DFT results

GaN₃Y₂ in No. 156 by DFT (PBEsol) => elastic constant C13 86.62 GPa, elastic constant C33 237.6 GPa, elastic constant C44 15.97 GPa
ordered In₀.₂₅Ga₀.₇₅Te₀.₂₅Se₀.₇₅ in No. 156 by r2SCAN+rVV10 => elastic constant C13 9.93 GPa, elastic constant C33 33.88 GPa, elastic constant C44 9.06 GPa, Poisson's ratio (Hill average) 0.247
ordered In₀.₅Ga₀.₅S in No. 186 by rVV10 => elastic constant C13 13.12 GPa, elastic constant C33 42.61 GPa, elastic constant C44 9.07 GPa, Poisson's ratio (Hill average) 0.275
chalcopyrite magnesium silicon arsenide in No. 122 by r2SCAN meta-GGA => elastic constant C13 54.09 GPa, elastic constant C33 76.69 GPa, elastic constant C44 47.51 GPa, Poisson's ratio (Hill average) 0.289, longitudinal speed of sound in a polycrystal 5.505 km/s, transverse speed of sound in a polycrystal 3.001 km/s
B₃NP₂ in No. 156 by DFT (PBE) => elastic constant C13 43.70 GPa, elastic constant C33 562.2 GPa, elastic constant C44 140.5 GPa, Poisson's ratio (Hill average) 0.196, Vickers hardness (empirical estimate) 21.84 GPa, longitudinal speed of sound in a polycrystal 11.22 km/s
CGeSn₂ in No. 115 by DFT (PBEsol) => elastic constant C13 57.28 GPa, elastic constant C33 122.0 GPa, elastic constant C44 51.53 GPa, Poisson's ratio (Hill average) 0.283, Vickers hardness (empirical estimate) 6.003 GPa, longitudinal speed of sound in a polycrystal 4.613 km/s
zinc silicon nitride in No. 166 by DFT (PBEsol) => elastic constant C13 102.7 GPa, elastic constant C33 500.0 GPa, elastic constant C44 65.51 GPa, Poisson's ratio (Hill average) 0.284, longitudinal speed of sound in a polycrystal 8.442 km/s, transverse speed of sound in a polycrystal 4.638 km/s
InGaSSe in R3m by PBE+D3 => elastic constant C13 12.41 GPa, elastic constant C33 45.54 GPa, elastic constant C44 11.87 GPa